When a neutral tellurium vacancy defect (site 1 of 6) in Zn₅CdTe₆ (space group P1, #1) (vs. pure elements, 24 atoms/cell) is calculated with r²SCAN+SOC (remark: doubtful: it includes the strain energy of another functional's geometry), the formation energy is 3.32 eV.